orthorhombic Ge<sub>3</sub>Hf<sub>2</sub>SiTa<sub>4</sub> in Amm2, No. 38
functional: PBEsol
theoretical band gap E<sub>g</sub>: 0.0 eV

MgZn2P2 in P-3m1, (11-20) surface, 7.8 Å film
functional: PBEsol
ionization potential (IP): 4.6 eV